DFT results

| Crystal | Symmetry | Case | Method | Shortest interatomic distance from B in the bulk crystal (charge state -1) [angstrom] | Lowdin charge of B, bulk defect in charge state -1 [e] |
|---|---|---|---|---|---|
| Si | Fd-3m | B on Si's site at the perfect screw dislocation, Burgers vector 1/2⟨110⟩, line along ⟨110⟩, core structure: glide set, reconstructed with a double period, one defect per 15.4 Å of line | r2SCAN | 2.08 | -0.76 |